Ga5P2As3 in I-4m2, keeping the In5P2As3 lattice
functional: GFN1-xTB (tight binding)
lowest optical phonon at the zone centre (negative if imaginary): 49.73 cm⁻¹

La4Sb2S3 in P-3m1
functional: HSE06+D3(BJ)
lowest optical phonon at the zone centre (negative if imaginary): 32.98 cm⁻¹

Hf2TiTe6 in R-3
functional: r2SCAN+rVV10
lowest optical phonon at the zone centre (negative if imaginary): 60.14 cm⁻¹

Au3TaTe4 in P-43m
functional: DFT (r2SCAN)
lowest optical phonon at the zone centre (negative if imaginary): 34.36 cm⁻¹
mean lattice thermal conductivity at 300 K: 1.664 W/(m K)
mean lattice thermal conductivity at 300 K with a single isotope of each element: 1.667 W/(m K)

palladium(II) selenite in P21/m, (001)-plane biaxial strain: -1.6%
functional: rVV10
lowest optical phonon at the zone centre (negative if imaginary): 96.07 cm⁻¹

Pd2InAl in Fm-3m
functional: SevenNet-0 (machine-learned potential)
lowest optical phonon at the zone centre (negative if imaginary): 61.36 cm⁻¹

Rb2PbI4 in C2/m
functional: hybrid DFT (HSE06)
lowest optical phonon at the zone centre (negative if imaginary): 31.24 cm⁻¹

In2PbBr6 in R3
functional: DFT (PBEsol)
lowest optical phonon at the zone centre (negative if imaginary): 36.80 cm⁻¹
mean electronic relative permittivity: 4.822
long-wavelength refractive index (mean over directions): 2.196

MgBe2SeS2 in Cc, [001] axis strained uniaxially by +2.4%
functional: hybrid DFT (HSE06)
lowest optical phonon at the zone centre (negative if imaginary): 95.76 cm⁻¹

CuNi2AuN in P4/mmm
functional: hybrid DFT (HSE06)
lowest optical phonon at the zone centre (negative if imaginary): 127.5 cm⁻¹

Sc4InAl3N8 in R3m
functional: DFT (PBEsol)
lowest optical phonon at the zone centre (negative if imaginary): 75.02 cm⁻¹

TiPtAl5 in P4/mmm
functional: hybrid DFT (HSE06)
lowest optical phonon at the zone centre (negative if imaginary): 126.0 cm⁻¹

HfTaO4 in I41md
functional: PET-OMat-S (machine-learned potential)
lowest optical phonon at the zone centre (negative if imaginary): 84.38 cm⁻¹

Ti3Pt2Si in P4/mmm
functional: hybrid DFT (HSE06)
lowest optical phonon at the zone centre (negative if imaginary): 63.37 cm⁻¹

RuAu3 in Cmmm
functional: PET-MAD-S 1.6 (machine-learned potential)
lowest optical phonon at the zone centre (negative if imaginary): 56.00 cm⁻¹

Cs2LiTlCl6 in Fm-3m, (001)-plane biaxial strain: +1.5%
functional: DFT (r2SCAN)
lowest optical phonon at the zone centre (negative if imaginary): 42.31 cm⁻¹
mean electronic relative permittivity: 3.157
long-wavelength refractive index (mean over directions): 1.777

Cs3Ag2Cl2Br3 in I4/mmm, +2% uniaxial strain along [110]
functional: DFT (PBEsol)
lowest optical phonon at the zone centre (negative if imaginary): 15.60 cm⁻¹
mean electronic relative permittivity: 3.220
long-wavelength refractive index (mean over directions): 1.795

Be2Zn3Se4Te in R3m, (11-20)-plane biaxial strain: -1%
functional: DFT (r2SCAN)
lowest optical phonon at the zone centre (negative if imaginary): 40.67 cm⁻¹

AlB2As3 in I-4m2
functional: DFT (r2SCAN)
lowest optical phonon at the zone centre (negative if imaginary): 111.6 cm⁻¹
mean lattice thermal conductivity at 300 K: 95.77 W/(m K)
lattice thermal conductivity across the c axis at 300 K: 110.6 W/(m K)
mean lattice thermal conductivity at 300 K with a single isotope of each element: 97.87 W/(m K)

Ag2Cu2TiS4 in I-42m
functional: DFT (PBEsol)
lowest optical phonon at the zone centre (negative if imaginary): 51.98 cm⁻¹
mean electronic relative permittivity: 8.521
long-wavelength refractive index (mean over directions): 2.919

LuTaP2 in P63/mmc
functional: SevenNet-0 (machine-learned potential)
lowest optical phonon at the zone centre (negative if imaginary): 41.87 cm⁻¹

BaCuAs2 in Cmcm
functional: DFT (PBEsol)
lowest optical phonon at the zone centre (negative if imaginary): 73.19 cm⁻¹

wolframite-type ScNbO4 in P2/c, +2% uniaxial strain along [001]
functional: DFT (r2SCAN)
lowest optical phonon at the zone centre (negative if imaginary): 134.8 cm⁻¹
mean electronic relative permittivity: 5.000
long-wavelength refractive index (mean over directions): 2.236

SrAg2PbCl6 in R-3, [1-100] axis strained uniaxially by -1.5%
functional: DFT (r2SCAN)
lowest optical phonon at the zone centre (negative if imaginary): 37.04 cm⁻¹